DFT results

We ran DFT-PBEsol on a (001) slab of ScZr2Fe (~8 Å thick, indexed on the ordered crystal's axes, outermost Fe replaced by Mn) and found that its work function is 3.7 eV. When the (11-20) surface of Zr2Pd3NiAl2 (space group P3m1) (8.4 Å film) is calculated with HISS, the work function is 4.3 eV. When Sn4SbP2(10-11) (space group R-3m) (10.5 Å thick) is calculated with optB88-vdW, the work function is 4.6 eV. When the (001) surface plane of michenerite (PdBiTe) (13.3 Å thick) is calculated with DFT-PBEsol, the work function is 4.4 eV. We ran DFT-PBEsol on the (11-20) surface of Mn2AsSb (space group P-6m2) (7.5 Å film) and found that its work function is 4.5 eV. When Sr2PdCuAs2(11-20) (space group P-6m2) (4.2 Å thick) is calculated with DFT (LDA), the work function is 3.5 eV. When the (311) surface of BaBi3 (space group Pm-3m) (7.6 Å film) is calculated with r2SCAN+SOC, the work function is 3.3 eV. We ran DFT (r2SCAN) on a sheet of TaW2S4Se2 (space group Cm) (1 layer) (remark: doubtful) and found that its work function is 5.5 eV. We ran DFT-PBEsol on Cu5GaAl2(100) (space group I4/mmm) (10.5 Å thick) and found that its work function is 4.8 eV. When CaCu2Ge(10-10) (space group P6_3/mmc) (10.7 Å thick) is calculated with OFR2, the work function is 3.3 eV. We ran HSEsol on Ti3AsSe3(10-10) (space group P6_3/m) (8.5 Å thick) and found that its work function is 4.6 eV. When Ta5W(110) (space group P4/mmm) (9.2 Å thick) is calculated with HISS, the work function is 5.1 eV. We ran hybrid DFT (HSE06) on Hf4NiGe4(110) (space group C2/m) (3.5 Å thick) and found that its work function is 4.5 eV. We ran DFT (LDA) on a nanosheet of NbWS2Te2 (space group Cm) (2-layer stack) (remark: doubtful) and found that its work function is 5.2 eV. We ran vdW-DF2 on a (11-20) slab of PtFeO2 (~8 Å thick, indexed on the ordered crystal's axes, outermost Fe replaced by Co) and found that its work function is 4.8 eV. When CaPtPdIn(110) (space group F-43m) (9.4 Å thick) is calculated with DFT (r2SCAN) (remark: doubtful), the work function is 3.1 eV. We ran DFT-PBEsol on MgTiZn2(110) (space group Fm-3m) (11.1 Å thick) and found that its work function is 4.4 eV. We ran rVV10 on TiNiAl6(010) (space group C2/m) (9.8 Å thick) and found that its work function is 4.3 eV. When CaZnGa3(100) (space group I4mm) (8.3 Å thick) is calculated with DFT (r2SCAN), the work function is 4.0 eV. We ran DFT-PBEsol on Pt3AuZn4(110) (space group P4/mmm) (8.1 Å thick) and found that its work function is 4.9 eV. When AgCu(110) (space group P4/mmm) (8.2 Å thick) is calculated with mBEEF, the work function is 4.4 eV. When BaIrGe(100) (space group P4/nmm) (4.2 Å thick) is calculated with hybrid DFT (HSE06), the work function is 2.6 eV. When La3As2S(11-20) (space group P-3m1) (12.8 Å thick) is calculated with DFT (r2SCAN), the work function is 2.7 eV. We ran rev-vdW-DF2 on a (101) slab of Y5RuAg4 (~10 Å thick, indexed on the ordered crystal's axes, outermost Ag replaced by Au) and found that its work function is 3.7 eV.